Simulation summary

Compound  Space group  System  Theory  Remark  Result
crystalline SiI₄  -  molecular crystal, space group Pa-3, 8 formula units per primitive cell  r²SCAN-D4//rev-vdW-DF2  the same calculation in rev-vdW-DF2 missed its lab check on differences between like compounds  static sublimation energy without vibrational contributions 64.7 kJ/mol; enthalpy of sublimation at 298 K 59.9 kJ/mol; D4 vdW part of the vibrationless sublimation energy 43.8 kJ/mol
reaction 2 Al(CH3CH(CH2)CH3)3(g) + Ni(Me-amd)2(g) → Ni(s) + 2 Al(CH3CH(CH2)CH3)2(Me-amd)(g) + 2 CH3C(CH2)CH3(g) + H2(g)  -  Me-amd: N,N'-dimethylacetamidinate  optB88-vdW//rev-vdW-DF2  this method missed its lab check, putting depositions too far uphill  ΔE_elec of reaction -2.64 eV; Gibbs free energy change at 200 °C for gaseous reactants and products each at 1 bar -4.17 eV; Gibbs free energy change at 300 °C for gaseous reactants and products each at 1 bar -4.44 eV; Gibbs free energy change at 400 °C for gaseous reactants and products each at 1 bar -4.71 eV
uncovered (110) face of molybdenum  -  Cl atom (in Cl3Ti; bonded to Ti, and to 2 Mo of the surface; Cl-Ti 2.46 Å, Cl-surface Mo 2.56 to 2.87 Å) of the adsorbed product of the step TiCl4 → TiCl3* + Cl*, adsorbate coverage of 0.89 per nm²  RPBE ΔSCF on r²SCAN+rVV10 geometries  not checked against measurements; the product may have lower forms  Cl 2p3/2 CLS vs. Ti-bonded Cl in gas-phase TiCl₄ (WF of the adsorbate-free surface added) -2.20 eV
YAl3N4  Cm  H on N's site, an ordered alloy, on the 2a site with 2 Al + 2 Y neighbours at a mean 1.99 Å  HSE06 hybrid DFT  -  nearest-neighbour H–Al distance, charge state +2 1.79 Å; off-center distance of the H dopant, charge state +2 0.27 Å; nearest-neighbour H–Al distance, charge state +1 1.72 Å; off-center distance of the H dopant, charge state +1 0.49 Å; nearest-neighbour H–Al distance, charge state 0 1.71 Å; off-center distance of the H dopant, charge state 0 1.42 Å